At the r2SCAN+rVV10 level, one S atom on a free-standing hexagonal BN monolayer with one N atom and its three nearest neighbours removed and the 6 atoms at the pore edge replaced by O (remark: a lower path may be missing; the atom probably desorbs more easily than it passes) shows a ΔE_ZPE for permeation through the sheet, starting from the adsorption site of 0.02 eV.

At the r2SCAN+rVV10 level, a single Se atom on freestanding graphene with a pore formed by removing one C₆ ring and replacing the 6 edge atoms with O (remark: the atom probably desorbs more easily than it passes; assumes that the spin changes freely) shows a ΔE_ZPE for permeation through the sheet, starting from the adsorption site of -0.01 eV.

At the r2SCAN+rVV10 level, one Si atom on free-standing graphene with a single C vacancy whose 3 rim atoms are replaced by N (remark: only between two bound sites, not for getting free; leaving the opening costs more) shows a ΔE_ZPE for permeation through the sheet, starting from the adsorption site of 0.03 eV.